First-principles data

[Hg(C5H7O2)(OH)(H2O)] dissolved in water, T-shaped, singlet, ligand bound by 1 C; ligand, in any protonation state: acetylacetonate by B3LYP-D4/C-PCM with 12 explicit outer waters -> average Hg–C(ligand) bond length 2.150 Å, d_avg(Hg–OH) 2.056 Å, mean mercury–oxygen distance for inner-sphere water ligands 2.772 Å, no. of H-bonds donated to outer H₂O 3, hydrogen-bond number N_HB (donor: outer waters, acceptor: solute) 5